Within scalar-relativistic r²SCAN, an isolated Nb⁰–Ag⁰ atom pair (head-on impact, CM-frame energies, lowest electronic state obtained) (remark: not checked against measurements) is found to have a distance of closest approach (at 1 eV) of 2.032 Å, a distance of closest approach (at 3 eV) of 1.901 Å, a distance of closest approach (at 10 eV) of 1.677 Å, a distance of closest approach (at 30 eV) of 1.432 Å, a distance of closest approach (at 100 eV) of 1.155 Å and a distance of closest approach (at 300 eV) of 0.920 Å.
Within HSE06-D3(BJ)//r²SCAN+rVV10, the reaction [C6H5N]H* + MoCl5 → [C6H5N]MoCl4* + HCl at a full inhibitor layer of aniline (bound by aniline + OH* → C6H6N* + H2O; 3.6 per nm²) on Co native oxide surface model: wurtzite CoO(0001), 5.7 OH/nm², all bridging (1.40 nm² supercell) (remark: not checked against measurements; from a constrained structure, not a true saddle; its electronic state is in doubt; the adsorbed precursor is ionized, so this holds only at about one per cell) is found to have an activation barrier (from the adsorbed state) of 0.93 eV.
Phosphorus on the yttrium site in Al3YN4 in No. 8 (ordered phase of the alloy) was studied in DD-RSH-CAM (remark: a further charge may be stable), where its highest stable charge equals 2 e and its lowest stable charge equals 0.00 e.
As on Si's site next to interstitial H in alpha-quartz SiO2 in P3221 (charge +1, spin 1/2, about C1 symmetry, nucleus: O with 2 Si at 1.60 to 1.61 Å, 4.13 Å from the atom with the most spin) was studied in HSE06 (remark: this charge is never the stable one), where its net p spin on the atom (in its PAW sphere) equals 0.011 electrons.
Within r²SCAN+rVV10//rev-vdW-DF2, CH2CHCCH adsorbed on Mo(321) (remark: the same calculation in rev-vdW-DF2 missed its lab check on binding energies) is found to have a harmonic free energy of adsorption at 10 Pa (200 °C) of -4.03 eV, a harmonic free energy of adsorption at 10 Pa (300 °C) of -3.72 eV and a harmonic free energy of adsorption at 10 Pa (400 °C) of -3.41 eV.
An interstitial chlorine atom in zinc blende aluminum arsenide was studied in r²SCAN with HSE06 band edges (remark: a lower state may be missing), where its transition level above valence band (+1/-1) equals 1.11 eV and its transition level below conduction band (+1/-1) equals 0.98 eV.
Within r²SCAN+rVV10, (cyclopentadienyl)tris(dimethylamido)hafnium adsorbed on a full inhibitor layer of aniline (bound by aniline → C6H6N* + ½ H2; 5.4 per nm²) on bare (111) face of copper (1.48 nm² supercell) is found to have a shortest distance from the molecule's H to an inhibitor's H of 2.17 Å, a height of the precursor's Hf above the undisturbed layer's top heavy atom of 4.2 Å and a net Bader charge of the adsorbed molecule of 0.00 e.
Within transition-state theory on rev-vdW-DF2//r²SCAN+rVV10, the reaction O-H* + HfCl4 → O-HfCl3* + HCl at a full inhibitor layer of bis(dimethylamino)dimethylsilane (bound by SiMe2(NMe2)2 + H* → SiC4H12N* + C2H7N; 1.8 per nm²) on amorphous Al2O3 surface with an OH density of 7.2 nm⁻² (surface cell area 1.11 nm², p = 10 Pa) (remark: not checked against measurements; a lower path may exist; from a constrained structure, not a true saddle; one patch of a glass that a learned potential made; the slab has a lower form; the top may be a constrained point on the way into the layer; with estimated vibrations) is found to have a Arrhenius activation energy of the reaction from the adsorbed state (250 °C) of 0.89 eV, a log10 of the rate constant of the reaction from the adsorbed state in s⁻¹ (250 °C) of 5.7 and a log10 of the reaction probability per collision (250 °C) of -4.2.
A Zn atom (bonded to 4 O; 3.36 Å from the defect) at an O vacancy holding two H (charge +2; as one H on metal and a hydroxyl; the missing O was bonded to 3 In; nearest metals In at 2.1 Å, In at 2.1 Å, In at 2.3 Å, In at 3.4 Å and In at 3.6 Å) in amorphous In-Zn mixed oxide with a molar In-to-Zn ratio of 5:1 was studied in r2SCAN (remark: such values missed their lab check; a learned potential made the glass; includes a lasting rearrangement of the glass), where its quadrupole coupling C_Q of ⁶⁷Zn equals 13.0 MHz and its field-gradient asymmetry η equals 0.37.
Within r²SCAN-D4//ωB97X-D3(BJ), the gas-phase dissociative electron attachment e⁻ + WF5(OiPr) → WF5 + OiPr⁻ (remark: not checked against measurements) is found to have a thermochemical threshold energy at 0 K of 2.55 eV.
Within scalar-relativistic PBE0, an isolated pair of neutral Sr and Xe atoms (lowest electronic state found, relative to the separate atoms) (remark: not checked against measurements) is found to have an interaction energy (3.75 Å apart) of 0.126 eV, an interaction energy (4 Å apart) of 0.068 eV and an interaction energy (4.4 Å apart) of 0.017 eV.
gas-phase dissociative attachment (e + MnCl(CO)4 → CO + MnCl(CO)3⁻) was studied in ωB97M-V//ωB97X-D3(BJ) (remark: not checked against measurements; the double hybrid and the other functionals disagree), where its thermochemical threshold energy at 0 K equals -1.01 eV.
Within RPBE//rev-vdW-DF2, SiCl3CH3 adsorbed on Si-terminated tetragonal WSi2(112) (remark: the same calculation in rev-vdW-DF2 missed its lab check) is found to have an adsorption energy (negative if bound) of 0.22 eV and a formation energy (against CH4(g), SiH4(g), HCl(g) and H2(g)) of -1.74 eV.
Within r2SCAN, interstitial N at the coincidence interface of Pnma NiSi(010) with Ta-terminated WC-type TaN(0001) (one solute atom per 1.42 nm², matched at 5:19 surface cells, rotated by 7.4°, TaN strained by 3.5% and -3%) (remark: not checked against measurements; an idealized interface, with no sites tried inside the TaN; the host has moments that may be an artifact; the conductor would break within itself first) is found to have a free-surface segregation energy from an interstitial site in bulk NiSi (negative if bound) (solute on the NiSi fracture surface) of -2.21 eV.
Within transition-state theory on ωB97M-V//r²SCAN+rVV10, the reaction N-SiH2Cl* + NH3 → N-SiH2(NH2)* + HCl (co-reactant's ligand exchange; following N-H* + SiH2Cl2 → N-SiH2Cl* + HCl; the grafted Si is bonded to one NH of the surface) on β-Si3N4(0001) bearing 6.0 NH2 groups and 6.0 NH groups per nm² (1.50 nm² surface cell) (remark: r2SCAN+rVV10 missed its lab check on barriers; the products lie above the transition state) is found to have a log10 of the rate of crossing the barrier in s⁻¹ (from the gas at 1 Torr, per free site, 100 °C) of -1.9, a log10 of the rate of crossing the barrier in s⁻¹ (from the gas at 1 Torr, per free site, 200 °C) of -1.0, a log10 of the rate of crossing the barrier in s⁻¹ (from the gas at 1 Torr, per free site, 300 °C) of -0.4, a log10 of the rate of crossing the barrier in s⁻¹ (from the gas at 1 Torr, per free site, 400 °C) of 0.0, a log10 of the rate constant of crossing the barrier in s⁻¹ (from the adsorbed state, 100 °C) of 4.6 and a log10 of the rate constant of crossing the barrier in s⁻¹ (from the adsorbed state, 200 °C) of 6.1.
Within scalar-relativistic LDA, an isolated pair of neutral Ca and Y atoms (lowest electronic state found, relative to the separate atoms) (remark: not checked against measurements) is found to have an interaction energy (0.6 Å apart) of 806.7 eV, an interaction energy (0.7 Å apart) of 500.4 eV, an interaction energy (0.8 Å apart) of 318.0 eV, an interaction energy (0.9 Å apart) of 202.9 eV, an interaction energy (1 Å apart) of 132.5 eV and an interaction energy (1.1 Å apart) of 88.69 eV.
cyclo[CCCHCHCH]* on Si-terminated PtSi(011) (lattice axes b < a < c) was studied in r²SCAN+rVV10//rev-vdW-DF2 (remark: the same calculation in rev-vdW-DF2 missed its lab check), where its formation energy (against CH4(g) and H2(g)) equals 6.65 eV.
An interstitial ruthenium atom in diamond cubic silicon in No. 227 (charge +1, spin 1/2, about D2d symmetry, nucleus: Si with 4 Si at 2.35 Å, 5.95 Å from the atom with the most spin, mean of 4 alike) was studied in HSE06 (remark: the isotropic part lacks core polarization), where its isotropic ²⁹Si hyperfine coupling a equals -4.35 MHz and its axial ²⁹Si hyperfine coupling b (A∥ = a + 2b) equals -0.68 MHz.
A defect pair of boron on the carbon site and nitrogen on the carbon site in 3C-silicon carbide (most stable configuration of each charge state) was studied in r2SCAN (remark: not checked against measurements), where its lowest principal value of the elastic dipole (positive if it expands the crystal) (charge 0) equals 3.0 eV, its middle principal value of the elastic dipole (positive if it expands the crystal) (charge 0) equals 3.2 eV and its highest principal value of the elastic dipole (positive if it expands the crystal) (charge 0) equals 3.7 eV.
Within ωB97M-V//ωB97X-D3(BJ), the gas-phase dissociation Co(CO)(NO)(NCMe) → Co(NO)(NCMe) + CO (NCMe: acetonitrile) (remark: not checked against measurements; spin-contaminated) is found to have a bond dissociation energy at 0 K of 1.03 eV.
aqueous [VCl2(OH)(H2O)3]⁺ (octahedral, doublet) was studied in B3LYP-D4/C-PCM with no outer waters, where its shortest bond length from V to Cl equals 2.297 Å, its longest bond length from V to Cl equals 2.305 Å, its bond length from V to hydroxide equals 1.694 Å, its shortest bond length from V to water equals 2.006 Å and its longest bond length from V to water equals 2.133 Å.
the gas-phase oxidative addition Ru(C2H5)Cp(CO) + H2O → RuH(C2H5)Cp(OH)(CO) was studied in PW6B95-D3(BJ)//ωB97X-D3(BJ) (remark: the same calculation in ωB97M-V missed its lab check on activation energies), where its activation enthalpy at 298 K (from separated reactants, singlet path) equals 105.7 kJ/mol.
a short-circuited TaC(111)/GaN(0001)/TaC(111) capacitor with a wurtzite film and Ta-terminated electrodes (8 cation planes thick, rock-salt TaC strained to fit the film, single domain, at the interface that the polarization points toward) was studied in r²SCAN+rVV10 (remark: not checked against measurements; an interface reacted; the film reconstructed here), where its areal density of contacts from the film's N to the electrode's Ta equals 34.2 per nm², its shortest length of contacts from the film's N to the electrode's Ta equals 2.14 Å, its mean length of contacts from the film's N to the electrode's Ta equals 2.14 Å, its areal density of contacts from the film's Ga to the electrode's Ta equals 11.4 per nm², its shortest length of contacts from the film's Ga to the electrode's Ta equals 3.50 Å and its mean length of contacts from the film's Ga to the electrode's Ta equals 3.50 Å.
Within r²SCAN+rVV10, Ir_4 cluster on monolayer MoTe2 (adsorbed without reacting with the surface) (remark: this method missed its lab check; rests on an intact structure that is metastable against reacting with the surface; the flat form isn't level) is found to have an energy of the heaped or upright form less the flat-lying form of -1.26 eV.